According to r2SCAN meta-GGA, CrRu₅ (space group Cm) has a K_0 of 327 GPa.
At the GAM level, the In_Si defect in HfPdSi (space group Pnma) (substitution level 1/8) shows a substitution energy E_sub of 3.2 eV.
At the DFT (PBEsol) level, AgInTeS (space group I2₁2₁2₁) shows a mean atomic volume of 28 Å³ per atom.
According to HSE06 hybrid DFT, an ultrathin sheet of TeSe₂ (remark: doubtful: the cell's symmetry or starting geometry may have kept it from a lower structure) has a lattice constant a of 3.929 Å, a b lattice parameter of 5.133 Å and a vertical height h between the lowest and highest atoms of 1.784 Å.
According to HSE06 hybrid DFT, a neutral Pt vacancy in SrYPt2Ga2 (space group C2/m) (24-atom cell, from the pure elements) (remark: doubtful: it includes the strain energy of another functional's geometry) has a formation energy E_f of 2.8 eV.
According to HSE06 hybrid DFT, Mn₃BeSe₄ (space group P4̄3m) (remark: not the ground state) has a mean atomic volume of 24 Å³ per atom.
At the r2SCAN meta-GGA level, Y₂SiS (space group I4₁/amd) shows an E_f of -1.6 eV/atom.
According to r2SCAN meta-GGA, the Mo_Mn defect (next to 1 Fe, 1 Mn, 8 Ni and 2 Pt) in Mn₂Fe₃Pt₃Ni₈ (space group Pm) (substitution level 1/4) has a mean density of states in a window of roughly ±0.4 eV centred on E_F of 0.688 states/eV per atom, a spin polarization near the Fermi level of -35.78 %, a total magnetization of the cell of 41.71 μ_B and a max. atomic spin moment m_s of 3.877 μ_B.